DFT results

* Al(CH3CH(CH2)CH3)(CH3CH(CH3)O) adsorbed on Al-terminated γ-TiAl(110): rev-vdW-DF2 adsorbate net charge from Bader charge analysis -0.53 e, ΔWF on adsorption, 1.37 nm² per adsorbate -0.44 eV, top harmonic vibrational frequency of the adsorbed species 3015 1/cm
* adsorbed N2H4 on Ru(0001) with preadsorbed O at 11.8 atoms/nm², 1.02 nm² of surface per periodic cell: rev-vdW-DF2 adsorbate net charge from Bader charge analysis 0.30 e, adsorbate-induced work function change -0.66 eV, top harmonic vibrational frequency of the adsorbed species 3405 1/cm
* N2H4/β-Si3N4(0001) adsorption system with site densities of 6.0 per nm² for OH and 6.0 per nm² for NH, molecular adsorption, coverage 0.67 nm⁻²: r²SCAN+rVV10 (remark: the surface is metastable, as it has a lower form) Q_Bader(adsorbate), net 0.11 e, ΔE_vac on adsorption -1.07 eV
* H2S adsorbed on Cl-terminated Ge(100)-(2×1) with one Cl per dimer atom, molecular adsorption, coverage 0.78 nm⁻²: r²SCAN+rVV10 Q_Bader(adsorbate), net 0.01 e, ΔE_vac on adsorption 0.13 eV
* AlCl3 on NH2/H-terminated AlN(10-10), one NH2 per top Al and one H per top N, molecular adsorption, coverage 1.08 nm⁻²: r²SCAN+rVV10 Q_Bader(adsorbate), net 0.03 e, ΔE_vac on adsorption 2.17 eV
* CNH adsorbed on Si-terminated ZrSi2(021) (axes c < a < b): rev-vdW-DF2 adsorbate net charge from Bader charge analysis -2.08 e, ΔWF on adsorption, 0.92 nm² per adsorbate -0.50 eV, top harmonic vibrational frequency of the adsorbed species 3318 1/cm
* EtCOOH adsorbed on α-quartz SiO2(0001) with 9.7 geminal silanols per nm², molecular adsorption, coverage 0.70 nm⁻²: r²SCAN+rVV10 Q_Bader(adsorbate), net 0.02 e, ΔE_vac on adsorption -0.67 eV
* CH4 adsorbed on bare bixbyite Y2O3(111), coverage 0.52 per nm², intact: r²SCAN+rVV10 Q_Bader(adsorbate), net -0.02 e, ΔE_vac on adsorption -0.10 eV
* Mo(CH2CHCH2)Cp(CO)2 adsorbed on Mo(110) precovered with 4.6 H per nm², 1.75 nm² of surface per periodic cell: rev-vdW-DF2 (remark: a bond is so stretched that an adsorbate may be little more than its pieces; an adsorbed state may be short-lived) adsorbate net charge from Bader charge analysis -2.74 e, adsorbate-induced work function change -0.80 eV, top harmonic vibrational frequency of the adsorbed species 3157 1/cm
* BCl3/Si(110):H, with each top-layer Si bonded to a single H, molecular adsorption, coverage 0.80 nm⁻²: r²SCAN+rVV10 Q_Bader(adsorbate), net -0.01 e, ΔE_vac on adsorption 0.02 eV
* NF3 adsorbed on hydroxylated rutile SnO2(110), with 4.7 terminal OH and 4.7 bridging OH per nm², molecular adsorption, coverage 0.78 nm⁻²: r²SCAN+rVV10 Q_Bader(adsorbate), net -0.02 e, ΔE_vac on adsorption 0.06 eV
* SiMe(NMe2)3 adsorbed on hydroxylated α-Al2O3(0001), with 15.3 bridging OH per nm², molecular adsorption, coverage 0.73 nm⁻²: r²SCAN+rVV10 Q_Bader(adsorbate), net 0.03 e, ΔE_vac on adsorption -0.20 eV